DFT results

With r2SCAN, we obtain for Fe4Co (C2/m) an optical dielectric constant (real part, 633 nm) of -3.9 and an ε″(633 nm) of 19.

Calculations on ZrInBi2 (P4/mmm) with r2SCAN+rVV10 yield an optical dielectric constant (real part, 633 nm) of -8.8 and an ε″(633 nm) of 21.